gaseous SiBr3⁻, singlet, anion of: tribromosilyl radical | ωB97X-D3(BJ) | harmonic frequency 1 of 6 (lowest to highest) 93 cm^-1 | harmonic frequency 2 of 6 (lowest to highest) 93 cm^-1 | harmonic frequency 3 of 6 (lowest to highest) 132 cm^-1 | harmonic frequency 4 of 6 (lowest to highest) 330 cm^-1 | harmonic frequency 5 of 6 (lowest to highest) 330 cm^-1 | harmonic frequency 6 of 6 (lowest to highest) 366 cm^-1
4H-SiC in P63mc, No. 186, S dopant on a C site next to an O dopant on a C site, 4H polytype, charge +2, C1 symmetry, local vibrational mode: the only one, in a phonon gap | r2SCAN meta-GGA (remark: its lab check passed, but had no case like this) | harmonic wavenumber ν̃ 665 cm^-1
β-Si3N4(0001) with no adsorbed species, band of the C-H stretch of CH3 bonded to N (the 3rd highest in wavenumber of 3 such; one mode per cell) at the reacting site after the step Hf(NEtMe)4 → Hf(NEtMe)3* + NEtMe*, 1.5 nm² cell | DFT (PBEsol) (remark: such values missed their lab check in r2SCAN+rVV10; the product may have lower forms) | band position (harmonic approximation) 2609 cm^-1
diamond-cubic Ge in Fd-3m, No. 227, O interstitial defect next to a substitutional S dopant, at the measured lattice, charge 0, C1 symmetry, local vibrational mode: the 3rd highest of 4, mainly a stretch of Ge-S | HSE06 hybrid DFT | harmonic mode frequency ω (64-site supercell, Brillouin zone sampled at one point) 357 cm^-1
H/Si(001)-(2×1) (fully covered apart from the reacting sites), gain peak (mostly the Ge-H stretch of GeH bonded to Ge and two Si) in the infrared difference spectrum (after less before, reacting groups only, field normal to the surface, 20 cm-1 line width) of the step SiH3CH3(g) → SiH2CH3* + H* (at the two atoms of one dimer (bare Ge and bare Ge)), 2.4 nm² cell | r²SCAN+rVV10 (remark: the product may have lower forms) | band position (harmonic approximation) 2067 cm^-1
hydroxyl-terminated α-Al2O3(0001) (15.3 μ-OH/nm²), band of the O-H stretch of hydrogen-bonded OH bonded to two Al (mixed with the O-H stretch of weakly hydrogen-bonded OH bonded to two Al; the highest in wavenumber of 3 such; one mode per cell) at the reacting site after the step O-H* + SiMe3Cl → O-SiMe3* + HCl, 1.4 nm² cell | rev-vdW-DF2 (remark: such values missed their lab check in r2SCAN+rVV10; the product may have lower forms) | band position (harmonic approximation) 3703 cm^-1
AlN(10-10), with one OH on each top Al and one H on each top N, band of the N-H stretch of weakly hydrogen-bonded NH bonded to three Al (6 modes per cell), 0.9 nm² cell | DFT (PBEsol) | intensity-weighted centroid of the harmonic frequencies 3208 cm^-1
wurtzite ZnO, H interstitial defect next to a Na dopant on a Zn site, charge 0, Cs symmetry, local vibrational mode: the 2nd highest of 4, a bend or wag of H across its bond to O | RPBE at r²SCAN's lattice | harmonic wavenumber ν̃ 865 cm^-1
α-cristobalite SiO2(101) with 4.9 single silanols per nm², band of the antisymmetric C-H stretch of CH3 bonded to O (6 modes per cell) at the reacting site after the step O-H* + Hf(OMe)4 → O-Hf(OMe)3* + MeOH, 1.6 nm² cell | rev-vdW-DF2 (remark: such values missed their lab check in r2SCAN+rVV10; the product may have lower forms) | intensity-weighted centroid of the harmonic frequencies 2975 cm^-1
Mo(110) with no preadsorbed species, band of the symmetric C-H stretch of CH2 bonded to C and S (one mode per cell) at the reacting site after the step EtSH → SEt* + H* (EtSH dissociates at a bond to H), 1.1 nm² cell | r²SCAN+rVV10 (remark: such values missed their lab check in r2SCAN+rVV10; the product may have lower forms) | band position (harmonic approximation) 3043 cm^-1 | 0→1 transition wavenumber (Morse oscillator estimate) 2912 cm^-1 | harmonic frequency with H replaced by D 2210 cm^-1
gaseous CS2⁻, doublet, anion of: carbon disulfide | ωB97X-D3(BJ) | harmonic frequency 1 of 3 (lowest to highest) 320 cm^-1 | harmonic frequency 2 of 3 (lowest to highest) 679 cm^-1 | harmonic frequency 3 of 3 (lowest to highest) 1221 cm^-1
hydroxylated monoclinic HfO2(-111), with 2.3 terminal OH and 2.3 bridging OH per nm², band of the antisymmetric deformation of CH3 bonded to C (2 modes per cell) at the reacting site after the step OH* + EtSH → SEt* + H2O, 1.3 nm² cell | DFT (PBEsol) (remark: such values missed their lab check in r2SCAN+rVV10; the product may have lower forms) | intensity-weighted centroid of the harmonic frequencies 1404 cm^-1
wurtzite GaN in P63mc, No. 186, N self-interstitial next to a H interstitial defect, charge 0, C1 symmetry, local vibrational mode: the 7th highest of 8, in a phonon gap | r2SCAN meta-GGA (remark: its lab check passed, but had no case like this) | harmonic wavenumber ν̃ 479 cm^-1 | ω_harm (defect H → D) 470 cm^-1 | harmonic vibrational frequency with the defect's ¹⁴N replaced by ¹⁵N 475 cm^-1 | mode wavenumber in the harmonic approximation (one N 1.02 Å from the defect's H labelled as ¹⁵N rather than ¹⁴N) 472 cm^-1
gaseous AsHCl2, name: dichloroarsine | ωB97X-D3(BJ) | harmonic frequency 1 of 6 (lowest to highest) 162 cm^-1 | harmonic frequency 2 of 6 (lowest to highest) 418 cm^-1 | harmonic frequency 3 of 6 (lowest to highest) 433 cm^-1 | harmonic frequency 4 of 6 (lowest to highest) 776 cm^-1 | harmonic frequency 5 of 6 (lowest to highest) 806 cm^-1 | harmonic frequency 6 of 6 (lowest to highest) 2240 cm^-1
β-Ga2O3 in C2/m, C on O's site, charge -2, at a 4-fold site of O, Cs symmetry, local vibrational mode: the only one, mainly a stretch of Ga-C | r2SCAN meta-GGA (remark: its lab check passed, but had no case like this) | harmonic wavenumber ν̃ 926 cm^-1 | harmonic wavenumber ν̃ with the defect's carbon-12 atom replaced by carbon-13 894 cm^-1
gaseous SOF⁺, singlet, cation of: fluorooxosulfur | ωB97X-D3(BJ) | harmonic frequency 1 of 3 (lowest to highest) 470 cm^-1 | harmonic frequency 2 of 3 (lowest to highest) 983 cm^-1 | harmonic frequency 3 of 3 (lowest to highest) 1486 cm^-1